First-principles data

formula; space group; system; theory; remark; result
In₂GaZnAu₄Ba₂; C222, orthorhombic; -; vdW-DF3-opt1; -; D(E) averaged from about 0.4 eV below to about 0.4 eV above EF 0.548 states/eV per atom
A15 AuV₃; -; -; HSEsol; -; D(E) averaged from about 0.4 eV below to about 0.4 eV above EF 0.782 states/eV per atom
ordered K₀.₅Rb₀.₅F₂; Cmmm, orthorhombic; -; vdW-DF3-opt2; doubtful: the average over energy may be far from the value at the Fermi level itself, and can even change the other way; D(E) averaged from about 0.4 eV below to about 0.4 eV above EF 0.884 states/eV per atom
CdAg₂Se₄; I4₁/a, tetragonal; -; LDA; -; D(E) averaged from about 0.4 eV below to about 0.4 eV above EF 0.376 states/eV per atom
ordered Hf₀.₅Zr₀.₅V₅; C2/m, monoclinic; (001)-plane biaxial strain: +0.8%; TM; -; D(E) averaged from about 0.4 eV below to about 0.4 eV above EF 1.630 states/eV per atom
ScRh5; Cmmm; -; LAK; -; D(E) averaged from about 0.4 eV below to about 0.4 eV above EF 1.075 states/eV per atom
TaZrB₄; P6/mmm, hexagonal; (1,1) superlattice; HISS; -; D(E) averaged from about 0.4 eV below to about 0.4 eV above EF 0.191 states/eV per atom
Co₆Ti₂ZrSc₃; Cmmm, orthorhombic; -; r²SCAN+rVV10; doubtful; "D(E) averaged from about 0.4 eV below to about 0.4 eV above EF 0.404 states/eV per atom; spin polarisation near the Fermi level 53.11 %; largest local spin magnetic moment μ_spin 1.284 Bohr magnetons"
TaSi₂C₃; P6₃mc, hexagonal; -; HSE06; -; "D(E) averaged from about 0.4 eV below to about 0.4 eV above EF 0.223 states/eV per atom; Hill shear modulus 118.7 GPa; VRH Young's modulus 302.2 GPa; elastic constant C11 443.1 GPa; elastic constant C12 119.4 GPa; elastic constant C13 96.50 GPa"
Zr4S2Se5Te; P3m1; on the lattice of Sn4S2Se5Te; HSE06; -; D(E) averaged from about 0.4 eV below to about 0.4 eV above EF 0.147 states/eV per atom
Ba2Rh2Si5Ge; Amm2; -; HSE06; -; "D(E) averaged from about 0.4 eV below to about 0.4 eV above EF 0.323 states/eV per atom; maximum zone-centre phonon frequency ω_max of the modelled cell 351.8 cm⁻¹; alloy formation enthalpy from the I4mm parent compounds BaRhGe₃ and BaRhSi₃ -9.288 meV atom⁻¹"
Ti5MoN6; P-62m; on the lattice of W5MoN6; optB88-vdW; -; "D(E) averaged from about 0.4 eV below to about 0.4 eV above EF 0.527 states/eV per atom; spin polarisation near the Fermi level -3.01 %; largest local spin magnetic moment μ_spin 0.638 Bohr magnetons"
CoSnGe; F-43m; -; PBEsol; -; "D(E) averaged from about 0.4 eV below to about 0.4 eV above EF 0.603 states/eV per atom; maximum zone-centre phonon frequency ω_max of the modelled cell 220.2 cm⁻¹; alloy formation enthalpy from the Fm3̄m parent compounds CoSn₂ and CoGe₂ 49.72 meV atom⁻¹"
Ni₆Pt₂PdMn₃; C2/m, monoclinic; -; HSE06; doubtful: the cell isn't fully relaxed; "D(E) averaged from about 0.4 eV below to about 0.4 eV above EF 0.345 states/eV per atom; spin polarisation near the Fermi level -31.24 %; largest local spin magnetic moment μ_spin 4.256 Bohr magnetons; alloy formation enthalpy from the P4/mmm parent compounds MnPtNi₂ and MnPdNi₂ 0.833 meV atom⁻¹"
Al₈CoNb₂; P4/mmm, tetragonal; -; HSE06; -; D(E) averaged from about 0.4 eV below to about 0.4 eV above EF 0.396 states/eV per atom
Ir₃Mn; P4/mmm, tetragonal; -; MS1; not the ground state; "D(E) averaged from about 0.4 eV below to about 0.4 eV above EF 0.935 states/eV per atom; largest local spin magnetic moment μ_spin 2.995 Bohr magnetons"
Cu₂SrO₃; Pmmn, orthorhombic; under uniaxial strain of -1.5% in the [001] direction, other dimensions fixed; optB88-vdW; -; D(E) averaged from about 0.4 eV below to about 0.4 eV above EF 0.296 states/eV per atom
Ti5S2Se6Te2; P3m1; +2% biaxial strain in the (0001) plane; r²SCAN+SOC; -; D(E) averaged from about 0.4 eV below to about 0.4 eV above EF 0.412 states/eV per atom
Au₃SbSe₄; I4̄2m, tetragonal; -; HSE06; -; "D(E) averaged from about 0.4 eV below to about 0.4 eV above EF 0.126 states/eV per atom; maximum zone-centre phonon frequency ω_max of the modelled cell 217.2 cm⁻¹"
NbHfN₂; P6̄m2, hexagonal; (3,3) superlattice; rMGGAC; -; D(E) averaged from about 0.4 eV below to about 0.4 eV above EF 0.284 states/eV per atom
Mn2FeHf3Sb6; P-31m; -; PBEsol; -; "D(E) averaged from about 0.4 eV below to about 0.4 eV above EF 0.853 states/eV per atom; spin polarisation near the Fermi level -27.40 %; Hill shear modulus 44.48 GPa; VRH Young's modulus 113.5 GPa; maximum zone-centre phonon frequency ω_max of the modelled cell 232.7 cm⁻¹; largest local spin magnetic moment μ_spin 2.996 Bohr magnetons"
La2CuLiSi2; Amm2; -; LDA; -; D(E) averaged from about 0.4 eV below to about 0.4 eV above EF 0.440 states/eV per atom
Cu₃CrSe₄; P4̄3m, cubic; -; MS-B86bl; -; "D(E) averaged from about 0.4 eV below to about 0.4 eV above EF 0.390 states/eV per atom; spin polarisation near the Fermi level 55.95 %; largest local spin magnetic moment μ_spin 1.707 Bohr magnetons"
WTlOI4; C2/m; -; optB86b-vdW; -; D(E) averaged from about 0.4 eV below to about 0.4 eV above EF 0.527 states/eV per atom
PbSn₂Ta₃Se₆; P6̄2m, hexagonal; -; PBEsol; -; "D(E) averaged from about 0.4 eV below to about 0.4 eV above EF 0.413 states/eV per atom; maximum zone-centre phonon frequency ω_max of the modelled cell 280.4 cm⁻¹; alloy formation enthalpy from the P6̄m2 parent compounds TaSnSe₂ and TaPbSe₂ 2.134 meV atom⁻¹"
SrCaP; P2/m; -; rVV10; -; "D(E) averaged from about 0.4 eV below to about 0.4 eV above EF 0.551 states/eV per atom; maximum zone-centre phonon frequency ω_max of the modelled cell 277.0 cm⁻¹; alloy formation enthalpy from the R3̄m parent compounds Sr₂P and Ca₂P 1.791 meV atom⁻¹"
CuLiTi₄; Cmmm, orthorhombic; -; WC; -; D(E) averaged from about 0.4 eV below to about 0.4 eV above EF 0.866 states/eV per atom
Zr5TaC2N4; P-6m2; -; PBEsol; -; "D(E) averaged from about 0.4 eV below to about 0.4 eV above EF 0.250 states/eV per atom; Hill shear modulus 157.6 GPa; VRH Young's modulus 393.9 GPa; elastic constant C11 499.1 GPa; elastic constant C12 151.5 GPa; elastic constant C13 126.9 GPa"
LaGdON; P2/m, monoclinic; -; PBEsol; -; "D(E) averaged from about 0.4 eV below to about 0.4 eV above EF 0.316 states/eV per atom; spin polarisation near the Fermi level -18.62 %; Hill shear modulus 86.39 GPa; VRH Young's modulus 216.8 GPa; maximum zone-centre phonon frequency ω_max of the modelled cell 450.2 cm⁻¹; largest local spin magnetic moment μ_spin 6.865 Bohr magnetons"
Ta3W3Li4; Amm2; -; BEEF-vdW; -; D(E) averaged from about 0.4 eV below to about 0.4 eV above EF 0.847 states/eV per atom
ordered SrMo₂Si₀.₅Ge₁.₅C; I4mm, tetragonal; -; rev-vdW-DF2; -; D(E) averaged from about 0.4 eV below to about 0.4 eV above EF 0.485 states/eV per atom
NiCaBaSbO₆; F4̄3m, cubic; -; HSE06; -; "D(E) averaged from about 0.4 eV below to about 0.4 eV above EF 0.126 states/eV per atom; maximum zone-centre phonon frequency ω_max of the modelled cell 703.3 cm⁻¹"